Computed values

crystal  case  method  remark  transition-state energy relative to the adsorbed reactant [eV]
decomposition of adsorbed TaBr2 to adsorbed TaBr and adsorbed Br on the nitrogen-terminated (10-11) face of ε-TaN  -  optB88-vdW//rev-vdW-DF2  the same calculation in rev-vdW-DF2 missed its lab check  0.01
surface step [AlH(Me-amd)]_ads → [AlH]_ads + [Me-amd]_ads on the Ni(111) facet  Me-amd: N,N'-dimethylacetamidinate  r2SCAN+rVV10//rev-vdW-DF2  the same calculation in rev-vdW-DF2 missed its lab check  0.33